With ωB97M-V/SMD//B3LYP-D4, we obtain for the Sn–O bond-breaking reaction of HCl with the Sn(CH3)2(OH)-OSn(OH)2CH3 cluster (Sn-oxo photoresist model) in water (route starting with metal binding of the new group, in 1 M pre-associated etchant with 3 extra explicit solvent waters) (remark: this method missed its lab check; no saddle was found, so a constrained structure stands in for it; includes the metal's uptake of water; the metal may hold too few waters; forms with a further bridge, which can be much lower, were left out) an electronic energy of TS2 (Sn-O bond cleavage) relative to the separated reactants of -95.1 kJ mol⁻¹. With ωB97M-V/SMD//B3LYP-D4, we obtain for the aqueous cleavage of the Si-C bond of Si(OH)-CH2 at a corner of the cage Si4(CH2)6, whose other corners bear H (a cluster model of SiC) by acid hydrolysis with H3O⁺ (3 further explicit waters, etchant at 1 mol/L, dissociative path) (remark: this method missed its lab check; no saddle was found, so a constrained structure stands in for it; probably too high, as the hydronium must stay beside the bond) an electronic energy at the second saddle point (forming Si···O bond) with the separated reactants taken as zero of 26.6 kJ mol⁻¹.